DFT results

Calculations on the Hf-N pair (Hf_Y–N_O) in cubic Y2O3 (charge +1, spin 1/2, on the Y site with 6 O at a mean 2.28 Å, about C1 symmetry, nucleus: O with 1 Hf at 2.17 Å and 3 Y at 2.30 to 2.33 Å, 2.77 Å from the atom with the most spin) with r2SCAN on HSE06 geometries (remark: in a test radical the isotropic part was over 25% off the all-electron value) yield an isotropic ¹⁷O hyperfine coupling a of -11.8 MHz and an axial ¹⁷O hyperfine coupling b (A∥ = a + 2b) of -7.21 MHz.

With r2SCAN on HSE06 geometries, we obtain for the C-C pair (C_O–C_O) in baddeleyite (ZrO2) (charge +1, spin 1/2, on the O site with 3 Zr at a mean 2.09 Å and the O site with 3 Zr at a mean 2.09 Å, about C1 symmetry, nucleus: O with 4 Zr at 2.13 to 2.34 Å, 2.74 Å from the atom with the most spin) (remark: in a test radical the isotropic part was over 25% off the all-electron value) an isotropic ¹⁷O hyperfine coupling a of -5.87 MHz and an axial ¹⁷O hyperfine coupling b (A∥ = a + 2b) of -2.06 MHz.

Calculations on the Hf-Si pair (Hf_Al–Si_Al) in α-Al2O3 [R-3c] (charge +1, spin 1/2, about C3 symmetry, nucleus: O with 1 Si at 1.68 Å and 3 Al at 1.91 to 2.10 Å, 1.68 Å from the atom with the most spin, mean of 3 alike) with PBEsol on HSE06 geometries (remark: this charge is never the stable one) yield an isotropic ¹⁷O hyperfine coupling a of -28.9 MHz, an axial ¹⁷O hyperfine coupling b (A∥ = a + 2b) of -4.14 MHz, a quadrupole coupling eQVzz/h of ¹⁷O of -3.21 MHz and a net spin on the atom (in its Voronoi cell) of 0.025 electrons.

With HSE06, we obtain for Sb at the Hf position (Sb_Hf) in hafnon (HfSiO4) (charge -2, spin 1/2, about D2d symmetry, nucleus: O with 1 Si at 1.65 Å and 2 Hf at 2.08 to 2.21 Å, 4.31 Å from the atom with the most spin, mean of 4 alike) (remark: this charge is never the stable one) an isotropic ¹⁷O hyperfine coupling a of -3.11 MHz, an axial ¹⁷O hyperfine coupling b (A∥ = a + 2b) of -0.34 MHz, a quadrupole coupling eQVzz/h of ¹⁷O of 3.01 MHz, a field-gradient asymmetry η of 0.68, a net spin on the atom (in its Voronoi cell) of 0.002 electrons and a net p spin on the atom (in its PAW sphere) of 0.001 electrons.

Calculations on Ba on Hf's site next to F on O's site in monoclinic HfO2 [P21/c] (charge 0, spin 1/2, on the O site with 3 Hf at a mean 2.08 Å, about C1 symmetry, nucleus: O with 1 O at 2.04 Å and 4 Hf at 2.13 to 2.76 Å, with the most spin) with DD-PBE0 on HSE06 geometries (remark: this charge is never the stable one) yield an isotropic ¹⁷O hyperfine coupling a of -80.7 MHz, an axial ¹⁷O hyperfine coupling b (A∥ = a + 2b) of -85.8 MHz, a quadrupole coupling eQVzz/h of ¹⁷O of -7.43 MHz and a net spin on the atom (in its Voronoi cell) of 0.521 electrons.

Calculations on the C-Y pair (C_O–Y_Zr) in ordered Hf0.5Zr0.5O2 [Pc] (polar orthorhombic phase, Hf and Zr in alternate (001) planes, charge +2, spin 1/2, on the O site with 2 Hf and 2 Zr at a mean 2.19 Å, about C1 symmetry, nucleus: O with 1 C at 1.38 Å, 2 Zr at 2.16 to 2.50 Å and 1 Hf at 2.30 Å, 1.38 Å from the atom with the most spin) with HSE06 yield an isotropic ¹⁷O hyperfine coupling a of -10.0 MHz, an axial ¹⁷O hyperfine coupling b (A∥ = a + 2b) of -16.1 MHz, a quadrupole coupling eQVzz/h of ¹⁷O of -6.63 MHz, a field-gradient asymmetry η of 0.53, a net spin on the atom (in its Voronoi cell) of 0.094 electrons and a net s spin on the atom (in its PAW sphere) of 0.001 electrons.